DFT results

GGA-PBEsol run on AlRu3NbTi (space group Amm2, No. 38) finished: mean atomic volume = 14 Å^3/atom